Simulation summary

| Compound | Space group | Method | Volume [Å³ per atom] |
|---|---|---|---|
| trigonal As1 B1 O3 Se1 | P31, No. 144 | r2SCAN+rVV10 | 17.4 |
| Bi2SiS5 | P21/c | HSE06+D3 | 25.1 |
| tetragonal Bi1 Cr1 Mg2 | P4/nmm, No. 129 | r2SCAN+rVV10 | 23.2 |
| monoclinic Ca3 Cu2 Ru1 | P21/m, No. 11 | r2SCAN meta-GGA | 24.9 |